Computed values

Q: What does r2SCAN meta-GGA give for a neutral Os vacancy in Er8Os5Ag3 in Pm-3m (Os-rich)?
A: The defect formation energy is 0.44 eV.

Q: What does r²SCAN+U give for monoclinic VO₂ in P2₁/c?
A: The surface V_O formation energy is 2.87 eV.